First-principles data

Within r2SCAN, CuAl5Se8 (space group F-43m, No. 216) is found to have a lowest optical phonon at the zone centre (negative if imaginary) of 88.40 cm⁻¹.
Within PET-OMat-S (machine-learned potential), Sr2MgIrO6 (space group Fm-3m, No. 225) (+2% biaxial strain in the (111) plane, other dimensions held) is found to have an energy relative to the unstrained cell of 8.767 meV/atom and a mean in-plane stress, positive in tension of 5.324 GPa.